| Crystal | Space group | System | Functional | Remark | Result |
|---|---|---|---|---|---|
| SnGe2Si2 | Cm | -2% biaxial strain in the (100) plane | MACE-MPA-0 (machine-learned potential) | - | energy relative to the unstrained cell 7.648 meV/atom; mean in-plane stress, positive in tension -2.575 GPa |
| As2S3 | - | 2D slab, -1% uniaxial strain in its plane, at right angles to a shortest lattice vector | PET-MAD-S 1.6 (machine-learned potential) | - | energy relative to the unstrained cell 0.147 meV/atom; uniaxial stress, positive in tension -0.098 N/m |
| BaNiSe2 | R-3m | +2% biaxial strain in the (0001) plane | SevenNet-l3i5 (machine-learned potential) | - | energy relative to the unstrained cell 4.210 meV/atom; mean in-plane stress, positive in tension 1.340 GPa |
| GaVC2 | P3m1 | -1% biaxial strain in the (0001) plane | PET-OMAD-S (machine-learned potential) | - | energy relative to the unstrained cell 2.237 meV/atom; mean in-plane stress, positive in tension -3.019 GPa |
| double perovskite MgPb2TeO6 | Fm-3m | -0.75% biaxial strain in the (001) plane | GGA-PBEsol | - | energy relative to the unstrained cell 1.096 meV/atom; mean in-plane stress, positive in tension -1.871 GPa |
| SnMoS4 | P-6m2 | +4.5% uniaxial strain along [0001], other dimensions held | PET-OMat-S+D3(BJ) (machine-learned potential) | - | energy relative to the unstrained cell 5.115 meV/atom; uniaxial stress, positive in tension 1.538 GPa |
| PdNi2Si3 | P4mm | -1% uniaxial strain along [100] | MACE-MPA-0 (machine-learned potential) | - | energy relative to the unstrained cell 0.209 meV/atom; uniaxial stress, positive in tension -0.546 GPa |
| BaPbSn2O6 | P4/mmm | -2% uniaxial strain along [110] | GGA-PBE | - | energy relative to the unstrained cell 4.075 meV/atom; uniaxial stress, positive in tension -4.374 GPa |
| Co3Pd5Ni2 | P3m1 | +1.5% uniaxial strain along [11-20] | EAM (force field) | - | energy relative to the unstrained cell 1.339 meV/atom; uniaxial stress, positive in tension 2.103 GPa |
| In2GaAlSb4 | P-4m2 | +2.4% biaxial strain in the (001) plane | MACE-MPA-0 (machine-learned potential) | - | energy relative to the unstrained cell 6.109 meV/atom; mean in-plane stress, positive in tension 1.217 GPa |
| CaCdZn2O4 | Amm2 | +1.5% biaxial strain in the (010) plane | PET-OMat-S+D3(BJ) (machine-learned potential) | - | energy relative to the unstrained cell 3.313 meV/atom; mean in-plane stress, positive in tension 2.374 GPa |
| Ti3Ta2Al11 | P4mm | +3.6% uniaxial strain along [100] | EAM (force field) | - | energy relative to the unstrained cell -1.688 meV/atom; uniaxial stress, positive in tension -1.173 GPa |
| Li2HfMoO6 | R3 | +1.6% biaxial strain in the (0001) plane | GGA-PBEsol | - | energy relative to the unstrained cell 4.918 meV/atom; mean in-plane stress, positive in tension 4.618 GPa |
| CdZn3S3Se | P3m1 | +1.5% biaxial strain in the (0001) plane | GGA-PBEsol | - | energy relative to the unstrained cell 3.410 meV/atom; mean in-plane stress, positive in tension 1.855 GPa |
| GdCoNi4 | Cmmm | +0.5% uniaxial strain along [100] | PET-OMat-S (machine-learned potential) | - | energy relative to the unstrained cell 0.164 meV/atom; uniaxial stress, positive in tension 0.767 GPa |
| W3MoTeSe7 | Pm | -3% biaxial strain in the (001) plane | GFN1-xTB (tight binding) | doubtful: it relaxed to a cell whose proportions differ from the given one's by over 8% | energy relative to the unstrained cell 17.38 meV/atom; mean in-plane stress, positive in tension -4.847 GPa |
| Sr2ZrSnO6 | I4/m | +1.5% biaxial strain in the (001) plane | rigid-ion Morse (force field) | - | energy relative to the unstrained cell 5.527 meV/atom; mean in-plane stress, positive in tension 4.195 GPa |
| Cu6ZnGe | P-6m2 | +1.6% biaxial strain in the (0001) plane, other dimensions held | PET-OMAD-S (machine-learned potential) | - | energy relative to the unstrained cell 5.651 meV/atom; mean in-plane stress, positive in tension 4.548 GPa |
| Pb3SnRu2O9 | P4/mmm | +1% biaxial strain in the (100) plane | PET-OMat-S (machine-learned potential) | - | energy relative to the unstrained cell 2.105 meV/atom; mean in-plane stress, positive in tension 2.466 GPa |
| PbSe | Cmcm | -1.2% uniaxial strain along [100] | GFN1-xTB (tight binding) | doubtful: it relaxed to a cell whose proportions differ from the given one's by over 8% | energy relative to the unstrained cell 0.804 meV/atom; uniaxial stress, positive in tension -0.809 GPa |
| ZrS2 | P21/c | +1.2% biaxial strain in the (001) plane | MACE-MPA-0+D3(BJ) (machine-learned potential) | - | energy relative to the unstrained cell 2.697 meV/atom; mean in-plane stress, positive in tension 1.835 GPa |
| scheelite-type NaReO4 | - | +2.4% biaxial strain in the (001) plane | MACE-MPA-0 (machine-learned potential) | - | energy relative to the unstrained cell 1.473 meV/atom; mean in-plane stress, positive in tension 0.668 GPa |
| Ge4SSe3 | Pm | -2.4% biaxial strain in the (001) plane | rev-vdW-DF2 | - | energy relative to the unstrained cell 9.017 meV/atom; mean in-plane stress, positive in tension -2.707 GPa |
| LaSb2 | Cmce | -2.4% biaxial strain in the (001) plane | PET-OMat-S (machine-learned potential) | - | energy relative to the unstrained cell 13.51 meV/atom; mean in-plane stress, positive in tension -3.161 GPa |